1. tetragonal AgZn$_{2}$InTe$_{4}$ (I$\bar{4}$2m), T/K = 300: r2SCAN+rVV10 lattice thermal conductivity 3.6 W/(m K), isotopically pure lattice thermal conductivity 3.6 W/(m K), lattice thermal conductivity in 100 nm grains 1.9 W/(m K), lattice thermal diffusivity 2.7 mm²/s, isochoric heat capacity 1.31 MJ/(m³ K), heat capacity weighted anharmonic linewidth percent of frequency 1.8
2. rhombohedral BiMgO$_{3}$ (R3), CB electrons: HSE06+SOC highest power factor over relaxation time (300 K) 4.3 ×10¹⁰ W/(m K² s), highest power factor over relaxation time (600 K) 11 ×10¹⁰ W/(m K² s), highest power factor over relaxation time (900 K) 19 ×10¹⁰ W/(m K² s)
3. WO3 (Im-3), electrons: HSE06+SOC Seebeck coefficient at 600 K (doping 1e+18 per cm³) -564 μV/K, Seebeck coefficient at 600 K (doping 1e+19 per cm³) -370 μV/K, Seebeck coefficient at 600 K (doping 1e+20 per cm³) -206 μV/K, Seebeck coefficient at 600 K (doping 1e+21 per cm³) -81 μV/K
4. trigonal BaCa$_{2}$MgSi$_{2}$O$_{8}$ (P$\bar{3}$m1), CB electrons: r2SCAN+SOC highest power factor over relaxation time (with a coefficient of at least 100 microvolt per K, 300 K) 2.8 ×10¹⁰ W/(m K² s), highest power factor over relaxation time (with a coefficient of at least 100 microvolt per K, 600 K) 8.0 ×10¹⁰ W/(m K² s), highest power factor over relaxation time (with a coefficient of at least 100 microvolt per K, 900 K) 22 ×10¹⁰ W/(m K² s)